MACE-MPA-0 (machine-learned potential) run on Y₅AuCu₄ (P4/mmm) finished: C44 = 38.38 GPa, ν_H = 0.291, polycrystalline longitudinal sound velocity = 4.164 km s⁻¹, shear sound speed (polycrystalline) = 2.262 km s⁻¹, θ_D^el = 268.9 K
MACE-MPA-0 (machine-learned potential) run on ZrCuSn (P6₃mc) finished: C44 = 90.11 GPa, ν_H = 0.252, polycrystalline longitudinal sound velocity = 5.135 km s⁻¹, shear sound speed (polycrystalline) = 2.958 km s⁻¹, θ_D^el = 366.5 K
MACE-MPA-0 (machine-learned potential) run on YCu₂Si₂ (Fmmm) finished: C44 = 81.36 GPa, ν_H = 0.257, polycrystalline longitudinal sound velocity = 6.032 km s⁻¹, shear sound speed (polycrystalline) = 3.451 km s⁻¹, θ_D^el = 453.3 K
PET-OMat-S (machine-learned potential) run on VWO5 (P4/n) finished: C44 = 9.55 GPa, highest Γ-point phonon frequency of the simulation cell = 976.8 1/cm, ν_H = 0.282, polycrystalline longitudinal sound velocity = 3.474 km s⁻¹, shear sound speed (polycrystalline) = 1.913 km s⁻¹, θ_D^el = 257.0 K
PET-OMAD-S (machine-learned potential) run on In₅AlN₃As₃ (P31m) finished: C44 = 25.21 GPa, highest Γ-point phonon frequency of the simulation cell = 502.3 1/cm, ν_H = 0.371, Vickers hardness (empirical model) = 3.269 GPa, polycrystalline longitudinal sound velocity = 4.211 km s⁻¹, shear sound speed (polycrystalline) = 1.909 km s⁻¹
PET-OMAD-S (machine-learned potential) run on LiCu3Cl4 (I-42m) finished: C44 = 13.75 GPa, highest Γ-point phonon frequency of the simulation cell = 337.0 1/cm, ν_H = 0.407, polycrystalline longitudinal sound velocity = 3.994 km s⁻¹, shear sound speed (polycrystalline) = 1.580 km s⁻¹, θ_D^el = 200.3 K
PET-OMat-S (machine-learned potential) run on MnGaSn (I4/mmm) finished: C44 = 46.78 GPa, ν_H = 0.205, polycrystalline longitudinal sound velocity = 3.904 km s⁻¹, shear sound speed (polycrystalline) = 2.379 km s⁻¹, θ_D^el = 299.4 K
MACE-MPA-0 (machine-learned potential) run on Hf₂AgCu (P4mm) finished: C44 = 68.79 GPa, ν_H = 0.308, polycrystalline longitudinal sound velocity = 4.083 km s⁻¹, shear sound speed (polycrystalline) = 2.149 km s⁻¹, θ_D^el = 272.3 K
EAM (force field) run on Ti₃Co₂Al (P4/mmm) finished: C44 = 60.78 GPa, ν_H = 0.344, polycrystalline longitudinal sound velocity = 5.531 km s⁻¹, shear sound speed (polycrystalline) = 2.696 km s⁻¹, θ_D^el = 363.8 K
PET-MAD-S 1.6 (machine-learned potential) run on ScRuIn (P-62m) finished: C44 = 44.38 GPa, ν_H = 0.416
PET-MAD-S 1.6 (machine-learned potential) run on Mg₄Pd₅Au (P4/mmm) (remark: doubtful: the cell is unstable against strain in DFT) finished: C44 = 61.56 GPa, ν_H = 0.373
SevenNet-l3i5+D3(BJ) (machine-learned potential) run on HfP₂O₆F₂ (P-3m1) finished: C44 = 22.14 GPa, ν_H = 0.191